Calculated properties

formula & case & functional & remark & core-level Zn 2p binding-energy shift (relative to its element's mean in the defect-free film) [eV] \\
\hline
a-InGaZnO₄ (cooling rate 3 K/ps) & Zn atom (neighbours O at 2.00, 2.01, 2.07, 2.11 and 2.12 Å; nearest metal Zn at 3.08 Å), pristine structure from quench run 1 & LAK ΔSCF on r²SCAN geometries & not checked against measurements; a learned potential made the glass & -0.12 \\